DFT results

CrMoO₄ (space group I4₁md) | r2SCAN+U and HSE06 | ε(0) 21.1
La₄MnOS₆ (space group P6₃mc) | r2SCAN and HSE06 (remark: signs depend on the cell's orientation) | piezoelectric modulus d15 -26.7 pC/N | piezoelectric modulus d31 1.7 pC/N | piezoelectric modulus d33 -7.6 pC/N
SrTe₂ (space group I4/mcm), at 300 K | r2SCAN+rVV10 | single-grain lattice thermal conductivity κl (a axis, 100 nm grain) 1.6 W/(m·K) | lattice contribution to the thermal conductivity along b within one grain of size 100 nm 1.6 W/(m·K) | intragrain lattice thermal conductivity along c for a grain size of 100 nm 1.4 W/(m·K)
Ba₃Sc₂TeO₉ (space group P6₃mc), at 600 K | r²SCAN | median phonon MFP for thermal transport 3.6 nm | median speed of heat-carrying phonons 2.8 km/s | median phonon lifetime (heat-carrying modes) 1.7 ps